rhombohedral Cs2K3CuSb2 (R-3m, #166) / r²SCAN+rVV10 / abs(CQ) for Cu: 50.1 MHz / highest pure quadrupole resonance frequency of copper: 25.0 MHz / electric field gradient Vzz at Sb: 2.36 ×10²¹ V/m² / η of the EFG at Sb: 0.00 / abs(CQ) for Sb: 31.0 MHz / highest pure quadrupole resonance frequency of antimony: 9.30 MHz
SrTi2F10 (C2/c) / r2SCAN meta-GGA / heat of formation: -3.79 eV per atom
tetragonal Ca2LaN (P4/nmm, #129) / r²SCAN+rVV10 / La 5d orbital occupancy per atom: 1.7 / DOS-weighted average of E − EF over occupied La 5d states: -2.30 eV / La 4f orbital occupancy per atom: 0.2 / DOS-weighted average of E − EF over occupied La 4f states: -2.30 eV / N 2p orbital occupancy per atom: 4.1 / DOS-weighted average of E − EF over occupied N 2p states: -2.63 eV
tetragonal CaNb4O6 (P4/mmm, #123) / r2SCAN meta-GGA / electric field gradient Vzz at Ca: 0.03 ×10²¹ V/m²
Fe5B6 (Cmmm) / r2SCAN meta-GGA / intraband plasma frequency: 4.04 eV / root-mean-square Fermi velocity: 3.23 ×10⁵ m/s / product of electrical resistivity ρ and carrier mean free path λ: 10.7 ×10⁻¹⁶ Ω m² / smallest principal plasma frequency: 2.19 eV / maximum plasma frequency: 4.72 eV / ρλ product along the best axis: 7.65 ×10⁻¹⁶ Ω m²
monoclinic La8CoNi2Ru (P2/m, #10) / r2SCAN meta-GGA / heat of formation: -0.14 eV per atom
rhombohedral ScMnZn17 (R3m, #160) / r2SCAN meta-GGA / magnetic moment: 0.21 Bohr magnetons per atom
orthorhombic Bi2Se2S (Immm, #71) / r²SCAN+rVV10 shifted to the HSE06 gap / computed blueshift of the absorption onset from the bandgap: 0.08 eV / direct absorption onset at α = 10 μm⁻¹: 1.16 eV / absorption coefficient at 589 nm from direct transitions: 42 per μm / η_max of an ideal 0.5 μm thick solar cell (direct transitions only): 24.6 %
monoclinic C12H12N2S2 (P21/c, #14) / r²SCAN+rVV10 / mean atoms-in-molecules (AIM) basin volume for C: 10.2 Å³ / mean atoms-in-molecules (AIM) basin volume for H: 6.2 Å³ / mean atoms-in-molecules (AIM) basin volume for N: 15.3 Å³ / mean atoms-in-molecules (AIM) basin volume for S: 23.9 Å³
orthorhombic La4CoPd3 (Pmm2, #25) / r2SCAN meta-GGA / ρλ figure of merit along the worst transport axis: 23.8 ×10⁻¹⁶ Ω m²
orthorhombic K3WOS3Cl (Pca21, #29) / r²SCAN+rVV10 / stiffness matrix element C11: 40.3 GPa / stiffness matrix element C12: 13.5 GPa / stiffness matrix element C13: 12.5 GPa / stiffness matrix element C22: 40.2 GPa / stiffness matrix element C23: 13.8 GPa / stiffness matrix element C33: 42.0 GPa
triclinic C20H22CuN4O8 (P-1, #2) / r²SCAN+rVV10 / n-type DOS effective mass: 12 m_e / Nc at room temperature: 9.9e+20 cm^-3 / energy distance to the next-lowest conduction band with the same spin orientation: 1.03 eV / opposite-spin CB edge relative to the overall CB minimum: 1.04 eV / effective mass of a hole (m*h): 3.2 m_e / m*_DOS,h: 3.4 m_e
monoclinic HfS2I2 (C2/m, #12) / r²SCAN+rVV10 shifted to the HSE06 gap / long-wavelength index of refraction: 2.36 / electronic contribution to the dielectric constant: 5.57 / refractive index at 589 nm: 2.54 / Δn (long-wavelength limit): 0.136 / Δn(589 nm): 0.204 / direct absorption onset at α = 1 μm⁻¹: 2.50 eV
monoclinic Hf7As4 (C2/m, #12) / r2SCAN meta-GGA / d ln M/d ln V: 1.26 / bulk modulus B: 144 GPa
orthorhombic LaCu5Ga2 (Immm, #71) / r2SCAN meta-GGA / mean atoms-in-molecules (AIM) basin volume for La: 21.6 Å³ / mean atoms-in-molecules (AIM) basin volume for Cu: 14.9 Å³ / mean atoms-in-molecules (AIM) basin volume for Ga: 16.4 Å³
hexagonal Hf6Ge2B (P-62m, #189) / r2SCAN meta-GGA / Hf 5d orbital occupancy per atom: 3.0 / DOS-weighted average of E − EF over occupied Hf 5d states: -1.74 eV / Ge 4s orbital occupancy per atom: 1.3 / DOS-weighted average of E − EF over occupied Ge 4s states: -9.01 eV / Ge 4p orbital occupancy per atom: 3.1 / DOS-weighted average of E − EF over occupied Ge 4p states: -2.90 eV
rhombohedral Li2AgGe (R-3m, #166) / r2SCAN meta-GGA / imaginary part of the dielectric constant due to interband transitions at 0.5 eV: 30 / imaginary part of the dielectric constant due to interband transitions at 0.75 eV: 19 / imaginary part of the dielectric constant due to interband transitions at 1 eV: 18 / imaginary part of the dielectric constant due to interband transitions at 1.25 eV: 43 / imaginary part of the dielectric constant due to interband transitions at 1.5 eV: 24 / imaginary part of the dielectric constant due to interband transitions at 2 eV: 6.1
tetragonal Pr2BiO2 (I4/mmm, #139) / r2SCAN meta-GGA / unscreened free-electron (Drude) plasma energy: 4.28 eV / lowest of the three principal unscreened plasma energies: 0.19 eV / first (lowest) plasmon energy: 2.11 eV / transparency window width above the plasmon energy: 0.49 eV / solar energy absorption of an opaque layer: 50 % / luminous transmittance of a 10 nm thick film: 94 %
hexagonal Ni2SbSe2 (P63/mmc, #194) / r²SCAN+rVV10 / electric field gradient Vzz at Ni: 0.03 ×10²¹ V/m² / electric field gradient Vzz at Sb: 16.8 ×10²¹ V/m² / η of the EFG at Sb: 0.00 / abs(CQ) for Sb: 220 MHz / highest pure quadrupole resonance frequency of antimony: 66.1 MHz / electric field gradient Vzz at Se: 1.81 ×10²¹ V/m²
Tl5Se2I (I4/mcm) / r²SCAN+rVV10 / mn* parallel to the (001) plane: 0.33 m_e / electron effective mass along c: 0.34 m_e
Na6Ca3Mn(CO3)6F2 (P1) / r²SCAN+U / shortest C–O bond length: 1.27 Å / shortest Mn–O bond length: 2.10 Å / shortest Ca–F bond length: 2.21 Å / shortest Na–F bond length: 2.29 Å / shortest Na–O bond length: 2.31 Å / shortest Ca–O bond length: 2.32 Å
tetragonal SrMg4Pt2 (P42/mnm, #136) / r2SCAN meta-GGA / real permittivity ε′ at 633 nm: -12 / imaginary part of the relative permittivity at 633 nm: 15
tetragonal RuInSn (P4/nmm, #129) / r2SCAN meta-GGA / hyperbolic bandwidth: 0.00 eV / mean imaginary dielectric constant ε₂ due to interband transitions at wavelengths of 800 to 2500 nm: 5.8
K2Pa(PO4)2 (P-3) / HSE06 hybrid DFT / maximum absolute site-projected moment within Pa spheres: 0.82 μB